Calculated properties

BLYP gives Al2PtCo (P4/mmm) (remark: doubtful: the cell and its end members may not have kept one structure) a CoAl–PtAl mixing energy (Pm-3m endmembers as reference) of 23.04 meV per atom.